{"compound": "Hg3SSe2", "space_group": "P3m1", "system": "using the Cd3SSe2 cell parameters", "method": "r²SCAN", "average nearest-neighbor distance [Å]": 2.609, "mean distance between the mercury site and the 4 closest atoms [Å]": 2.622}
{"compound": "rubidium cesium scandium sulfide (RbCsSc2S4)", "space_group": "P-6m2", "method": "PET-MAD-S 1.6+D3(BJ) (machine-learned potential)", "K0 [GPa]": 52}
{"compound": "elemental chlorine (Cl)", "space_group": "I4/m", "method": "HSE06+D3", "remark": "doubtful: two programs disagree under rev-vdW-DF2", "calculated band-gap energy [eV]": 4.21}
{"compound": "monoclinic Cr5Te8", "space_group": "C2/m", "method": "r²SCAN", "V/N [Å^3/atom]": 25.8}